Calculated properties

Q: What does HSEsol give for trigonal ZnHgSSe (P3m1, no. 156)?
A: The theoretical direct band gap is 1.160 eV.

Task: estimate the r2SCAN+D3(BJ) result for Au2AlBSe4 (I-4).
Answer: theoretical direct band gap 0.756 eV

Task: estimate the PBE0 result for monoclinic Sc4As2Se3 (C2/m, no. 12).
Answer: theoretical direct band gap 1.607 eV

Task: estimate the GGA-PBEsol result for ZnSiSbAs (I212121).
Answer: theoretical direct band gap 0.321 eV

Q: What does BEEF-vdW give for triclinic C17Fe5PtO16 (P-1, no. 2)?
A: The theoretical direct band gap is 1.680 eV.

Task: estimate the r2SCAN+rVV10 result for tetragonal InGa2Al2P5 (I-4m2, no. 119) ((001)-plane biaxial strain: -1.5%).
Answer: theoretical direct band gap 1.662 eV

Q: What does HSE give for rhombohedral CsAsCl6 (R-3m, no. 166)?
A: The theoretical direct band gap is 2.557 eV.

Task: estimate the HISS result for CrAl (Fd-3m).
Answer: theoretical direct band gap 2.183 eV and highest spin moment of any atom 3.352 μB

Task: estimate the WC result for tetragonal ordered Ga0.8Al0.2P (I-4m2, no. 119).
Answer: theoretical direct band gap 1.476 eV

Task: estimate the r2SCANh result for monoclinic Ga3BAs4 (Cm, no. 8).
Answer: theoretical direct band gap 1.158 eV

Q: What does revTPSS give for Pb3GeS2SeTe (I4mm)?
A: The theoretical direct band gap is 0.334 eV.

Q: What does r2SCAN+D3(BJ) give for monoclinic C6H4Br2S (P21/c, no. 14) (1 GPa)?
A: The theoretical direct band gap is 2.696 eV.